First-principles data

orthorhombic Ti5Pd (space group Cmmm) (under uniaxial strain of +2% in the [100] direction) was studied in LDA (VWN), where its computed band gap equals 0.0 eV.